## α-cristobalite SiO2(101) with 4.9 OCH3 per nm², surface C atom (bonded to 3 H, and to Cl of the adsorbate; 0.4 Å above the adsorbate-free surface's top heavy atom) beside reacted BCl3 (split into BCl2 (on O) and CH3Cl (with CH3 from the slab, with no bond to the surface)), coverage 0.61 per nm²
r2SCAN on r2SCAN+rVV10 geometries results
remark: other products may be lower
ground-state QTAIM charge of C: 0.13 e
C Bader charge (core-hole state, incl. hole charge): -0.88 e